With rev-vdW-DF2//r²SCAN+rVV10, we obtain for the reaction OH* + EtSH → SEt* + H2O (EtSH = ethanethiol) on methylated amorphous SiO₂ with 2.8 × 10¹⁴ Si-CH₃/cm² and 1.4 × 10¹⁴ OH/cm² (SiOCH model) (1.45 nm² surface unit cell) (remark: r2SCAN+rVV10 missed its lab check on barriers; one patch of a glass that a learned potential made; the slab may have a lower form) an activation barrier relative to the adsorbed state of 1.60 eV and an ETS − E(separated reactants) of 0.99 eV.

With rev-vdW-DF2//r²SCAN+rVV10, we obtain for the reaction SiH2Cl2(g) → SiHCl2* + H* (dissociative adsorption) at neighbouring atoms of two dimers in one row (bare Si and bare Si) on otherwise hydrogen-terminated Si(001) 2x1 surface (surface cell area 2.36 nm²) (remark: r2SCAN+rVV10 missed its lab check on barriers; a barrierless path may exist) an Ea from the adsorbed state of 0.02 eV, a saddle-point energy relative to the separated reactants of -0.45 eV, an energy barrier of the reverse step of 2.13 eV and an effective energy barrier (largest climb from any state to any later state on the path) of 0.02 eV.